Calculated properties

[r²SCAN] ReAu₅Bi₃Sb₃As₆ (P3̄), (21̄1̄1) facet: surface energy per unit area = 0.44 J m-2
[r²SCAN] Sr₂Pa₂O₇ (P2₁): G-modulus = 46 GPa, elastic modulus (E) = 115 GPa
[HSE06] Ag₂Zn₃SiO₆ (P31m): E_form = -1.46 eV atom⁻¹
[r²SCAN] Yb₄Os₇Ge₆ (Im3̄m): magnetization M = 0.00 μB/atom
[r²SCAN] Sr₅CaIr₄O₁₈ (Pc): ρ = 6.40 g/cm^3, energy above the lowest-energy combination of other phases = 48 meV per atom, atomization energy per atom = 5.09 eV atom⁻¹
[r²SCAN] TaW₂Mo (Pmma), isolated Cu solute atom: enthalpy of dissolution per Cu atom = 1.66 eV, ΔH_sol(Cu) at saturation = 1.66 eV, change in supercell volume due to one Cu atom = -2.3 Å³, heat of solution at saturation minus that from the element = 0.00 eV
[r²SCAN] Ba2InNb3O10 (Amm2): magnetization M = 0.00 μB/atom
[r2SCAN+rVV10] KHTe₂O₆F₂ (P1̄), (010) facet (remark: may be polar): surface energy per unit area = 0.77 J m-2